Crystal	Symmetry	Case	Method	Result	measured
Co3Si	Cmcm	-	DFT-PBEsol	shear modulus 129 GPa; Young's modulus 330 GPa	-
cotunnite-type ZrO2	Pnma	-	DFT-PBEsol	bulk modulus 247 GPa	bulk modulus = 332 GPa (cotunnite)
RuMg	C2221	-	DFT (r2SCAN)	calculated band gap 0.00 eV	-
Cr7SbO12	R-3	-	r2SCAN+U+rVV10	volume 10.9 Å³/atom	-
NaOH·H2O	C2/m	-	r2SCAN+rVV10	volume 9.0 Å³/atom	-
Fe3CrV2Si2	Pn-3m	(110) surface	DFT (r2SCAN)	surface energy 2.53 J/m2	-
Fe4Tm3Ge4	Immm	-	DFT (r2SCAN)	volume 17.1 Å³/atom	-
VSbP	P2/m	-	r2SCAN+rVV10	volume 19.0 Å³/atom	-
InPt2Cs	C2/c	(100) surface	DFT (r2SCAN)	work function 1.91 eV	-
Mo2WN3	P-31m	-	DFT (r2SCAN)	calculated band gap 0.00 eV	-
FeAgF5	C2/c	-	r2SCAN+U	density 4.39 g/cm³; energy above competing phases 17 meV/atom	-
β′-gadolinium molybdate	-	-	hybrid DFT (HSE06)	calculated least direct gap 5.11 eV	-
tungsten diselenide (WSe2)	Pnma	(001) surface	DFT (r2SCAN)	surface energy 0.04 J/m2	-
CoCu2SbO5	C2/m	-	r2SCAN+U+rVV10	largest atomic moment 2.62 μB; magnetisation 0.00 T; lead of parallel spins over the best other order -9 meV per magnetic atom	-
Sr2MgAlN3	P41	-	DFT (r2SCAN)	calculated least direct gap 2.38 eV	-
TaFeAcSrO6	Pc	-	r2SCAN+U	volume 13.3 Å³/atom	-
TcVNaO5	C2/c	-	DFT (r2SCAN)	calculated band gap 0.48 eV	-
Be5Sc2C4	P63/mmc	-	DFT (r2SCAN)	calculated band gap 0.00 eV	-
BaN4	P21/m	-	the learned potential PET-MAD, at its own relaxed structure and not DFT's	volume in a learned potential, at its own relaxed structure 16.38 Å³ per atom; formation energy in a learned potential, at its own relaxed structures -0.390 eV per atom; energy above rivals in a learned potential, at its own relaxed structures 22 meV per atom	-
Ni4GeSi3	Pm	-	DFT (r2SCAN)	net moment 0.00 μB/atom	-
Co2Fe6VO20P3	Pm	-	r2SCAN+U	largest atomic moment 3.91 μB; magnetisation 0.06 T; lead of parallel spins over the best other order -79 meV per magnetic atom	-
Be3FeH4	P-43m	(310) surface, treated as non-magnetic	DFT-PBEsol	surface energy 0.94 J/m2	-
Pd3NiSr2	R-3m	-	DFT (r2SCAN)	calculated band gap 0.00 eV	-
MgNaSiF7	Imma	-	hybrid DFT (HSE06)	calculated least direct gap 9.76 eV	-
ZnTaN2	Fd-3m	-	DFT (r2SCAN)	volume 10.5 Å³/atom	-
HfMoO5	P21/c	-	HSE06+D3	energy of formation -2.55 eV/atom	-
LaY2GaO6	Cm	-	DFT (r2SCAN)	volume 14.1 Å³/atom	-
TiV2O6	P21/m	-	DFT (r2SCAN)	bulk modulus 204 GPa	-
MgAl2Se4	Pnma	(010) surface	r2SCAN+rVV10	surface energy 0.69 J/m2	-
Fe4Mn3CrTi3Zr	Cm	(110) surface	DFT (r2SCAN)	surface energy 2.29 J/m2	-
potassium metasilicate (K2SiO3)	Cmcm	-	diffusion Monte Carlo on cohesion (with LDA's fixed nodes, against r2SCAN)	correction by diffusion Monte Carlo to the cohesive energy -0.01 eV per atom	-
MnFe2GaN4	I-4	-	DFT (r2SCAN)	density 5.41 g/cm³; cohesive energy 4.59 eV/atom; states at Fermi level 0.213 per eV per atom	-